Task: estimate the r²SCAN+D3(BJ) result for the (110) surface of ZrPtSn (F-43m) (9.1 Å film).
Answer: work function φ 4.08 eV

Task: estimate the PBE result for the (010) facet of Ba₂InBi (No. 38) (10.6 Å film).
Answer: work function φ 2.85 eV

Task: estimate the PBE result for the (11-20) facet of HfZrCN (No. 160) (4.9 Å film).
Answer: work function φ 3.30 eV

Q: What does rev-vdW-DF2 give for the (110) surface of Cs2PdPt2Se4 (Fmmm) (8.6 Å film)?
A: The work function φ is 4.33 eV.

Task: estimate the optB88-vdW result for the (11-20) facet of Ir₂GaPb (No. 187) (5.9 Å film).
Answer: work function φ 4.88 eV

Q: What does r2SCAN give for the (100) facet of VIr₃ (No. 139) (7.6 Å film)?
A: The work function φ is 5.02 eV.

Task: estimate the PBEsol result for the (110) facet of TiMoN (No. 109) (5.9 Å film).
Answer: work function φ 3.60 eV

Q: What does PBEsol give for the (100) surface of monoclinic CoGe (C2/m) (11.4 Å film)?
A: The work function φ is 4.57 eV.

Task: estimate the rev-vdW-DF2 result for the (110) facet of PdAu (No. 221) (11.4 Å film).
Answer: work function φ 5.58 eV

Q: What does PBEsol give for a film with its surfaces parallel to the (110) planes of ScInN₂ (about 9 Å thick ({100} on the underlying cubic axes), with Ga for the outermost Sc)?
A: The work function φ is 4.60 eV.

Q: What does PW91 give for a film with its surfaces parallel to the (001) planes of TiAl₂ (about 12 Å thick, with Ge for the outermost Al)?
A: The work function φ is 3.85 eV.

Q: What does LDA give for the (11-20) facet of NiCuAl₃ (No. 164) (6.1 Å film)?
A: The work function φ is 4.80 eV.

Q: What does PBE give for the (110) facet of HfZr₂N₃ (No. 139) (4.6 Å film)?
A: The work function φ is 2.66 eV.

Task: estimate the r2SCAN result for the (010) facet of Nb₃CN₂ (No. 38) (9.1 Å film).
Answer: work function φ 4.25 eV

Q: What does PBEsol give for the (100) surface of alpha-ZrSi (Pnma) (13.9 Å film)?
A: The work function φ is 2.68 eV.

Q: What does PBE give for a film with its surfaces parallel to the (110) planes of elemental lithium (Li) (about 10 Å thick)?
A: The work function φ is 3.29 eV.

Task: estimate the PBEsol result for the (110) facet of CoAgAl₂ (No. 123) (4.0 Å film).
Answer: work function φ 4.59 eV

Task: estimate the PBEsol+D3(BJ) result for the (100) surface of Au3CuSn4 (C2/m) (10.8 Å film).
Answer: work function φ 4.24 eV

Q: What does r2SCAN give for the (110) facet of FeCoB (No. 69) (7.1 Å film)?
A: The work function φ is 4.26 eV.

Q: What does LDA give for a freestanding sheet of TiSnSe₄ (No. 10) (4 layers)?
A: The work function φ is 5.81 eV.

Task: estimate the PBE result for the (100) facet of PtPdSi₂ (No. 31) (7.1 Å film).
Answer: work function φ 4.77 eV

Task: estimate the r2SCAN result for the (0001) facet of Au₂Ag (No. 164) (21.1 Å film).
Answer: work function φ 4.99 eV

Q: What does LDA give for a freestanding sheet of AlVTe₄ (No. 10) (2 layers) (remark: doubtful)?
A: The work function φ is 5.10 eV.

Task: estimate the rev-vdW-DF2 result for the (11-20) facet of ZrMoN₂ (No. 187) (4.5 Å film).
Answer: work function φ 3.74 eV